## clean (0001) surface of β-Si₃N₄, C atom (bonded to H and 2 C) of intact adsorbed aniline, surface coverage 0.67 nm⁻²
PBEsol ΔSCF on r2SCAN+rVV10 geometries results
remark: not checked against measurements; the surface is metastable, as it has a lower form
core-level C 1s binding-energy shift (relative to C bonded to H and 2 C in gaseous aniline, 1.39 and 1.40 Å from its heavy neighbours): 0.67 eV

## bare Ru(0001), C atom (in C2H6FSi; bonded to 3 H and Si; one of 2 alike) of reacted SiMe3F (split into C2H6FSi (on Ru) and CH3 (on Ru)), coverage 0.99 per nm²
RPBE ΔSCF on r2SCAN+rVV10 geometries results
remark: not checked against measurements; other products may be lower
core-level C 1s binding-energy shift (relative to C bonded to 3 H and Si in gaseous SiMe3F, after adding the adsorbate-free surface's work function): -1.46 eV

## aminated m-HfO₂(001) with 3.8 bridging NH₂/nm² and 3.8 bridging OH/nm², C atom (in C5H7O2; bonded to 3 H and C; one of 2 alike) of reacted acetylacetone (enol) (split into C5H7O2 (on Hf) and H (on N)), surface coverage 0.95 nm⁻²
HSE06 ΔSCF on r2SCAN+rVV10 geometries results
remark: not checked against measurements; the surface is metastable, as it has a lower form; other products may be lower
C 1s core-level shift (CLS) referenced to the C atom bonded to 3 H and one C, 1.50 Å from the adjacent heavy atom, in an isolated acetylacetone molecule: -0.84 eV

## ordered Hf₀.₅Zr₀.₅O₂ (space group Pc, monoclinic), C_O-C_O pair, polar orthorhombic phase, Hf and Zr in alternate (001) planes, charge -2, on the O site with 2 Hf at 2.12 to 2.24 Å and 2 Zr at 2.15 to 2.26 Å and the O site with 2 Zr at 2.03 to 2.16 Å and 1 Hf at 2.13 Å, atom: C with 1 C at 1.52 Å, 3 Zr at 2.16 to 2.74 Å and 1 Hf at 2.24 Å, part of the defect
PBEsol ΔSCF on r2SCAN geometries results
remark: such values missed their lab check
C 1s binding energy minus that of carbon substituting for oxygen in charge state -2: 1.70 eV

## clean (110)-oriented RuAl surface, C atom (in CH3Si; bonded to 3 H and Si) of reacted SiMeCl3 (split into CH3Si (on Al and Ru) and 3 × Cl (on Al and Ru)), surface coverage 1.00 nm⁻²
RPBE ΔSCF on r2SCAN+rVV10 geometries results
remark: not checked against measurements; other products may be lower
core-level C 1s binding-energy shift (relative to C bonded to 3 H and Si in gaseous SiMeCl3, after adding the adsorbate-free surface's work function): -1.91 eV

## α-cristobalite SiO2(101) with 2.4 OSiMe3 and 2.4 OH per nm², C atom (bonded to 3 H and In; one of 3 alike) of intact adsorbed InMe3, coverage 0.61 per nm²
PBEsol ΔSCF on r2SCAN+rVV10 geometries results
remark: not checked against measurements; one of several forms of this termination
C 1s core-level shift (CLS) referenced to C with 3 H and one In as bonded neighbors in the free TMIn molecule: -1.49 eV

## bare Cu(111), C atom (bonded to O and 2 C) of intact adsorbed acetone, coverage 1.14 per nm²
r2SCAN ΔSCF on r2SCAN+rVV10 geometries results
remark: not checked against measurements
core-level C 1s binding-energy shift (relative to C bonded to O and 2 C in gaseous acetone, after adding the adsorbate-free surface's work function): -2.79 eV
initial-state part of the C 1s shift (relative to C bonded to O and 2 C in gaseous acetone, after adding the adsorbate-free surface's work function): 1.88 eV
final-state (screening) part of the C 1s shift (relative to C bonded to O and 2 C in gaseous acetone, after adding the adsorbate-free surface's work function): -4.67 eV

## clean Co(0001), C atom (in C6H6N; bonded to H and 2 C; one of 2 alike) of the adsorbed product of the step aniline → NHPh* + H* (aniline dissociates at a bond to H), surface coverage 1.19 nm⁻²
r2SCAN ΔSCF on r2SCAN+rVV10 geometries results
remark: not checked against measurements; the product may have lower forms
C 1s core-level shift relative to C bonded to H and 2 C in gas-phase aniline (heavy-atom neighbors at 1.39 and 1.40 Å), with the work function of the adsorbate-free surface added: -0.18 eV
initial-state part of the C 1s shift (relative to C bonded to H and 2 C in gaseous aniline, 1.39 and 1.40 Å from its heavy neighbours, after adding the adsorbate-free surface's work function): 2.64 eV
final-state (screening) part of the C 1s shift (relative to C bonded to H and 2 C in gaseous aniline, 1.39 and 1.40 Å from its heavy neighbours, after adding the adsorbate-free surface's work function): -2.82 eV

## GaN(10-10), with one NH2 on each top Ga and one H on each top N, C atom (in C6H6N; bonded to H and 2 C; one of 5 alike) of the adsorbed product of the step NH2* + aniline → NHPh* + NH3, coverage 1.01 per nm²
HSE06 ΔSCF on r2SCAN+rVV10 geometries results
remark: not checked against measurements; the product may have lower forms
core-level C 1s binding-energy shift (relative to C bonded to H and 2 C in gaseous aniline, 1.39 and 1.40 Å from its heavy neighbours): -1.63 eV

## Si(100)-(2×1):H with H–Si–Si–H dimers, C atom (in C5H6F3O2; bonded to 3 H and C) of reacted trifluoroacetylacetone (enol) (turned into C5H6F3O2 (with H from the slab, on Si)), surface coverage 0.85 nm⁻²
PBEsol ΔSCF on r2SCAN+rVV10 geometries results
remark: not checked against measurements; other products may be lower
core-level C 1s binding-energy shift (relative to C bonded to 3 H and C in gaseous Htfac): -1.77 eV

## hydroxylated rutile SnO2(110), with 4.7 terminal OH and 4.7 bridging OH per nm², C atom (in C3H9Si; bonded to 3 H and Si; one of 3 alike) of the adsorbed product of the step O-H* + SiMe3(NMe2) → O-SiMe3* + HNMe2, surface coverage 0.78 nm⁻²
r2SCAN ΔSCF on r2SCAN+rVV10 geometries results
remark: not checked against measurements; the product may have lower forms
XPS chemical shift of C 1s with respect to C bonded to 3 H and one Si in gaseous (dimethylamino)trimethylsilane: -0.78 eV
C 1s XPS binding energy shift due to initial-state effects, relative to C attached to 3 H and Si in N-(trimethylsilyl)dimethylamine (TMSDMA) vapor: 0.06 eV
C 1s XPS shift, final-state part (ref. C bonded to 3 H and 1 Si in SiMe3(NMe2) gas): -0.84 eV

## SiO₂ on 4H-SiC(0001) and (000-1) (model 2), C atom (bonded to 1 C at 1.69 Å and 3 Si at 1.90 to 1.91 Å; 0.0 Å from the defect's centre; at the interface at the Si face (0001) of 4H-SiC) at a C dangling bond (backed by three Si, a C adatom over a second-layer C) (charge +1; at the interface at the Si face (0001) of 4H-SiC) in a stack
r2SCAN ΔSCF on HSE06 geometries results
remark: atoms' shifts narrowly missed their lab check; one small model of the interface
ΔBE(C 1s) vs. the interior average of defect-free 4H-SiC: 2.17 eV

## Si₀.₅Ge₀.₅(100)-2×1 with 1 ML of H (one on every dimer atom), C atom (in C3H7O; bonded to 3 H and C; one of 2 alike) of reacted acetone (turned into C3H7O (with H from the slab, on Si)), surface coverage 0.82 nm⁻²
PBEsol ΔSCF on r2SCAN+rVV10 geometries results
remark: not checked against measurements; one random arrangement of the alloy; other products may be lower
core-level C 1s binding-energy shift (relative to C bonded to 3 H and C in gaseous acetone): -1.78 eV

## Ir(111) surface with a 1/4 ML (2×2) oxygen overlayer in fcc hollow sites, C atom (bonded to 3 H and N; one of 8 alike) of intact adsorbed Zr(NMe2)4, surface coverage 0.98 nm⁻²
RPBE ΔSCF on r2SCAN+rVV10 geometries results
remark: not checked against measurements
C 1s binding energy shift relative to C bonded to 3 H and N in gas-phase Zr(NMe2)4, with the work function of the adsorbate-free surface added: -0.83 eV

## p(2×1)-O/Mo(110) (0.5 ML, threefold hollow), C atom (bonded to 2 H, C and Zn, and to Mo of the surface) of intact adsorbed ZnEt2, surface coverage 0.89 nm⁻²
PBEsol ΔSCF on r2SCAN+rVV10 geometries results
remark: not checked against measurements; at best metastable, as a reacted form is lower
core-level C 1s binding-energy shift (relative to C bonded to 2 H, C and Zn in gaseous ZnEt2, after adding the adsorbate-free surface's work function): -0.99 eV

## alpha-Al₂O₃, C_O-C_O pair, charge +2, atom: C with 1 C at 1.25 Å and 2 Al at 2.06 to 2.19 Å, part of the defect
r2SCAN ΔSCF results
remark: such values missed their lab check; less sure, as charge may have moved towards the hole
C 1s binding energy minus that of carbon substituting for aluminum in charge state +1: -5.66 eV
final-state relaxation contribution to the C 1s BE shift (reference: C on the Al sublattice at charge +1): -0.69 eV

## bare Ge(100), with buckled dimers (p(2×2)), C atom (bonded to 2 H, O and C) of intact adsorbed EtOH, coverage 0.78 per nm²
PBEsol ΔSCF on r2SCAN+rVV10 geometries results
remark: not checked against measurements; less sure, as electrons probably drifted into a level that the hole pulls down
core-level C 1s binding-energy shift (relative to C bonded to 2 H, O and C in gaseous EtOH): -0.70 eV

## clean Al(111), C atom (bonded to H and 2 C; one of 3 alike) of intact adsorbed pyridine, surface coverage 0.91 nm⁻²
PBEsol ΔSCF on r2SCAN+rVV10 geometries results
remark: not checked against measurements; a charge-transfer final state, so the main line may lie higher
core-level C 1s binding-energy shift (relative to C bonded to H and 2 C in gaseous pyridine, 1.39 and 1.39 Å from its heavy neighbours, after adding the adsorbate-free surface's work function): -1.63 eV

## bare amorphous InGaZnO4, C atom (bonded to 2 H, O and C) of intact adsorbed EtOH, coverage 0.86 per nm²
r2SCAN ΔSCF on r2SCAN+rVV10 geometries results
remark: not checked against measurements; one small patch, and a learned potential made the glass
core-level C 1s binding-energy shift (relative to C bonded to 2 H, O and C in gaseous EtOH): 0.36 eV
initial-state part of the C 1s shift (relative to C bonded to 2 H, O and C in gaseous EtOH): 1.59 eV
final-state (screening) part of the C 1s shift (relative to C bonded to 2 H, O and C in gaseous EtOH): -1.23 eV

## bare NiAl(110), C atom (in CF; bonded to F, and to 2 Ni and 2 Al of the surface) of reacted CF2 (split into CF (on Al and Ni) and F (on Al)), coverage 1.08 per nm²
RPBE ΔSCF on r2SCAN+rVV10 geometries results
remark: not checked against measurements; other products may be lower
XPS chemical shift of C 1s vs. C bonded to 2 F in CF₂(g) (adsorbate-free surface work function added): -8.78 eV

## clean Rh(111), C atom (in C4H10AlO; bonded to 3 H and C; one of 2 alike) of reacted AlMe2(OiPr) (split into C4H10AlO (on Rh) and CH3 (on Rh)), surface coverage 1.01 nm⁻²
PBEsol ΔSCF on r2SCAN+rVV10 geometries results
remark: not checked against measurements; other products may be lower
core-level C 1s binding-energy shift (relative to C bonded to 3 H and C in gaseous AlMe2(OiPr), after adding the adsorbate-free surface's work function): -0.83 eV

## clean (001) face of TiSi₂ in the C54 structure, C atom (bonded to O, and to 2 Si and Ti of the surface) of intact adsorbed CO, surface coverage 0.64 nm⁻²
r2SCAN ΔSCF on r2SCAN+rVV10 geometries results
remark: not checked against measurements; the thin slab distorts; the surface is metastable, as it has a lower form
C 1s binding energy shift relative to C bonded to O in gas-phase CO (work function of the adsorbate-free surface added): -8.60 eV
initial-state C 1s chemical shift referenced to O-bonded C in the free CO molecule, after adding the surface's pre-adsorption work function: -1.78 eV
final-state relaxation contribution to the C 1s chemical shift from carbon bonded to oxygen in the free CO molecule, vacuum-referenced by adding the adsorbate-free surface's work function: -6.82 eV

## clean CoSi₂(111) surface with Si–Co–Si trilayer termination, C atom (bonded to 3 H and N; one of 4 alike) of intact adsorbed SiH2(NMe2)2, surface coverage 0.91 nm⁻²
r2SCAN ΔSCF on r2SCAN+rVV10 geometries results
remark: not checked against measurements; partly dissociated, with a bond stretched by over 18%
core-level C 1s binding-energy shift (relative to C bonded to 3 H and N in gaseous SiH2(NMe2)2, after adding the adsorbate-free surface's work function): -0.72 eV
initial-state part of the C 1s shift (relative to C bonded to 3 H and N in gaseous SiH2(NMe2)2, after adding the adsorbate-free surface's work function): 1.44 eV
final-state (screening) part of the C 1s shift (relative to C bonded to 3 H and N in gaseous SiH2(NMe2)2, after adding the adsorbate-free surface's work function): -2.16 eV

## clean (-111)-oriented monoclinic ZrO₂ surface, C atom (in C3H9Si; bonded to 3 H and Si; one of 3 alike) of the adsorbed product of the step SiMe3(NMe2) → SiMe3* + NMe2*, surface coverage 0.75 nm⁻²
HSE06 ΔSCF on r2SCAN+rVV10 geometries results
remark: not checked against measurements; the product may have lower forms
XPS chemical shift of C 1s with respect to C bonded to 3 H and one Si in gaseous (dimethylamino)trimethylsilane: -0.30 eV